AgSeO3 (space group P21/m) was studied in HSE, where its calculated energy gap equals 1.99 eV.
Na2SiSeO6 (space group R3) (+0.75% biaxial strain in the (11-20) plane) was studied in GGA-PBEsol, where its volume per atom equals 10.8 Å^3/atom.
Ti8Mo2NiPt (space group I4/mmm) (biaxially strained by +1.5% in the (100) plane) was studied in GGA-PBEsol, where its c-axis lattice parameter equals 19.11 Å, its density ρ equals 7.418 g/cc, its nearest-neighbor distance averaged over all atoms equals 2.648 Å, its minimum distance from Ti to its nearest neighbors equals 2.642 Å, its longest center-to-vertex distance in the Ti coordination polyhedron equals 3.269 Å and its relative change in the (100) interplanar spacing equals -1.724 %.
Ca2LaP2 (space group R-3m) was studied in r²SCAN+rVV10, where its E_form equals -1.32 eV atom⁻¹.